Calculated properties

A neutral Ga-on-In antisite in InGaO3 (R32) (40-atom cell, from the pure elements) was studied in DFT-LDA (remark: doubtful: it includes the strain energy of another functional's geometry), where its defect formation energy equals -0.26 eV.
Neutral Hf_Ti in HfTiSe₂Te₂ (P3m1, no. 156) (vs. pure elements, 24 atoms/cell) was studied in r2SCAN+D3(BJ), where its defect formation energy equals -0.58 eV.
Within MACE-MPA-0 (machine-learned potential), neutral V_S in shandite-type Co₃Sn₂S₂ (vs. pure elements, 28 atoms/cell) is found to have a defect formation energy of 2.30 eV.
Within WC, neutral V_B (7-fold site) in alpha-elemental boron (R3̄m, no. 166) (vs. pure elements, 48 atoms/cell) (remark: doubtful: it includes the strain energy of another functional's geometry) is found to have a defect formation energy of 3.22 eV.
Neutral V_Sb in Ga₂Al₂P₃Sb (R3m, no. 160) (vs. pure elements, 32 atoms/cell) was studied in GGA-PBE (remark: doubtful), where its defect formation energy equals 2.13 eV.
Within PBE+D4, a neutral Sb-on-Al antisite in In3AlN3Sb (Pmm2) (32-atom cell, from the pure elements) is found to have a defect formation energy of 2.16 eV.
A neutral W-on-Nb antisite in NbW2 (I4/mmm) (under -1.6% of biaxial strain in the (001) plane, 27-atom cell, Nb-rich) was studied in PET-OMAD-S (machine-learned potential), where its defect formation energy equals 0.13 eV.
Within MACE-MPA-0 (machine-learned potential), neutral Nᵢ in ordered W₀.₇₅Mo₀.₂₅B₂ (P3m1, no. 156) (vs. pure elements, 48 atoms/cell) is found to have a defect formation energy of 2.10 eV.
Within DFT-LDA, a neutral Zn vacancy in Zn4SnSiO8 (I-4) (28-atom cell, from the pure elements) is found to have a defect formation energy of 6.52 eV.
Neutral Sn_Si (site 1 of 5) in ordered Sn₀.₁₂₅Ge₀.₂₅Si₀.₆₂₅ (R3m, no. 160) (vs. pure elements, 32 atoms/cell) was studied in MACE-MPA-0 (machine-learned potential), where its defect formation energy equals 0.33 eV.
Within r²SCAN, neutral V_Hf (site 2 of 3) in Hf₃WAl₂C₂ (P3m1, no. 156) (vs. pure elements, 32 atoms/cell) is found to have a defect formation energy of 5.83 eV.
Neutral V_N (site 3 of 4) in Hf₄ZrCN₄ (Cm, no. 8) (vs. pure elements, 30 atoms/cell) was studied in PET-OMat-S (machine-learned potential), where its defect formation energy equals 3.39 eV.
Neutral Ge_Si in SiGe₅ (I4̄m2, no. 119) (30-atom cell, Ge-rich growth conditions) was studied in PET-OMat-S (machine-learned potential), where its defect formation energy equals 0.00 eV.
Within PBE+D3(BJ), neutral V_Se (site 2 of 2) in ordered CdS₀.₆Se₀.₄ (Cm, no. 8) (vs. pure elements, 30 atoms/cell) (remark: doubtful: it includes the strain energy of another functional's geometry) is found to have a defect formation energy of 2.88 eV.
Within GGA-PBE, neutral V_Mg in CaMgHf₂P₄ (P4/mmm, no. 123) (vs. pure elements, 32 atoms/cell) is found to have a defect formation energy of 3.37 eV.
Neutral Ge_Si in ordered Ge₀.₅Si₀.₅O₂ (Cmmm, no. 65) (vs. pure elements, 48 atoms/cell) was studied in SevenNet-0 (machine-learned potential), where its defect formation energy equals 3.04 eV.